[r2SCAN] amorphous In-Ga-Zn-O (In:Ga:Zn = 2:1:3), Zn atom (bonded to 4 O; to 5 O without the defect; 2.28 Å from the defect) at an O vacancy holding two H (charge +2; as one H on metal and a hydroxyl; the missing O was bonded to 3 In and 1 Zn; nearest metals In at 2.0 Å, Zn at 2.3 Å, In at 2.4 Å, In at 2.8 Å and Zn at 2.8 Å) (remark: such values missed their lab check; a learned potential made the glass): QCC C_Q for Zn-67 = -19.8 MHz, asymmetry parameter η of the electric field gradient tensor = 0.21
[r2SCAN] carbon (Fd-3m), I_C (remark: this charge state isn't settled): nearest-neighbour I–C distance, charge state +3 = 1.88 Å, off-center displacement of I (charge state +3) = 0.01 Å, nearest-neighbour I–C distance, charge state +2 = 1.90 Å, off-center displacement of I (charge state +2) = 0.16 Å, nearest-neighbour I–C distance, charge state +1 = 1.91 Å, off-center displacement of I (charge state +1) = 0.28 Å
[ωB97M-V/C-PCM//B3LYP-D4] aqueous cleavage of the Si-Sb bond of SiH2(OH)-SbH2 (a cluster model of antimony-doped silicon) by water (helped by NH3), 3 additional explicit water molecules, 1 M etchant, direct pathway without an adduct, not the lowest path found (remark: this method missed its lab check): Gibbs energy of activation at 25 °C taken as the largest increase from the reactants or any preceding minimum = 52.8 kJ mol⁻¹
[a mean-field microkinetic model on rev-vdW-DF2 (worse than guessing on published processes)] thermal ALD of Ir on Ir(111) from Ir(CH2CHCH2)(CO)3, then HCHO, doses: 10 Pa for 2 s then 100 Pa for 10 s, with 5 s purges (remark: this model missed its lab check; the model has no sink for the precursor's carbon, so any that stays limits growth; by-products leave only because the model's crowding weakens their binding; unlimited, CVD-like growth from an endless supply of gas, with solid C favoured): net growth per cycle of iridium at a deposition temperature of 100 °C = 2.0 atoms/nm², net growth per cycle of iridium at a deposition temperature of 200 °C = 0.16 atoms/nm², net growth per cycle of iridium at a deposition temperature of 300 °C = 17 atoms/nm², net growth per cycle of iridium at a deposition temperature of 400 °C = 1300 atoms/nm²
[rev-vdW-DF2] cyclo[CH2CH2CH2CH2CH](ads) → cyclo[CH2CH2CH2CHCH](ads) + H(ads) over Al-terminated NiAl (100) (remark: this method missed its lab check): activation energy from the adsorbed reactant = 0.92 eV
[LAK on r2SCAN geometries] a-InGaO (In:Ga = 1:1), O atom (bonded to 2 In and 1 Ga; 1.76 Å from the defect) at an O vacancy holding two H (charge +2; as one H on metal and a hydroxyl; the missing O was bonded to 3 In and 1 Ga; nearest metals In at 2.0 Å, In at 2.2 Å, Ga at 2.4 Å, In at 2.8 Å and In at 3.8 Å) (remark: such values missed their lab check; a learned potential made the glass): oxygen-17 quadrupolar coupling C_Q = 4.48 MHz
[LAK on r2SCAN geometries] amorphous In-Ga oxide (In:Ga = 1:5), O atom (bonded to 3 Ga; 2.44 Å from the defect) at an O vacancy with one H 2.2 Å away (charge -1; as H on metal; the missing O was bonded to 3 Ga; the metals nearest to the vacant site are Ga at 1.5 Å, Ga at 1.6 Å, Ga at 2.2 Å, In at 3.2 Å and Ga at 3.4 Å) (remark: such values missed their lab check; a learned potential made the glass; metals trap two of the electrons, and in HSE06 such forms are almost never as stable as charge +1): oxygen-17 quadrupolar coupling C_Q = 6.49 MHz
[r2SCAN+rVV10//rev-vdW-DF2] SiH2Cl* on Co/Si-terminated CoSi(100) bearing 1.3 pre-adsorbed N,N′-diisopropylacetamidinate (iPr-amd) ligands per nm², 1.56 nm² cell, iPr-amd: N,N'-diisopropylacetamidinate (remark: the same calculation in rev-vdW-DF2 missed its lab check on clean surfaces; the slab's lower magnetic state isn't used; the clean surface's cell may differ in width): ΔE_ads relative to the clean surface (positive = weaker adsorption) = -0.20 eV
[PW6B95-D3(BJ)//ωB97X-D3(BJ)] gas-phase abstraction Rh(EtCp)(cod) + OH → Rh(cyclo[CH2CH2CHCHCH2CHCHCH])(EtCp) + H2O, cod: 1,5-cyclooctadiene (remark: the same calculation in ωB97M-V missed its lab check on activation energies): ΔH‡(298 K) relative to separated reactants on the doublet surface = -10.2 kJ mol⁻¹
[HSE06] MgZn7Se8 (F-43m), interstitial Cu, an ordered alloy (remark: a lower state may be missing; this method missed its lab check): highest thermodynamically stable charge state = 1 e, lower end of the stable charge-state range = 0.00 e
[HISS] V_O centre in the near-interface region of the Al2O3/4H-SiC(0001) system, 3.4 Å into the amorphous Al2O3 from interface 1, the Si face, (0001), of 4H-SiC against Al2O3, total charge +1, reaction: H in the O vacancy → the vacancy + H on a nearby anion (remark: one path at one site in one model; may include a change elsewhere in the stack; more than one step, with one saddle converged; not checked against measurements): forward activation energy = 3.05 eV
[r2SCAN] interstitial Ta in amorphous Ta50Si20N30, initial guess: largest voids, structure relaxed, mean across sites (remark: not checked against measurements; a learned potential made the glass; an estimate, as the glass settled further at some sites): insertion energy relative to bulk Ta = 0.15 eV